DFT results

Calculations on a single Cu adatom on Ru(0001) with Pb in a quarter of its top layer with GGA-PBEsol (remark: the added element's arrangement is assumed) yield a nearest-neighbor Ru distance at the lowest-energy site of 2.52 angstrom, a height above the topmost atom of the clean surface at the most stable adsorption site of 1.08 angstrom, a Bader charge at the most stable site of -0.02 e and an adatom local spin magnetic moment, magnitude, by Hirshfeld analysis at the energetically most favorable site of 0.00 μB.